Simulation summary

Compound	Space group	Case	Functional	Density of states within about 0.4 eV of the Fermi energy [states/eV per atom]
NaZr2AsTe2	No. 166	zirconium-site tantalum (Ta_Zr), 1 out of 8	HSEsol	0.214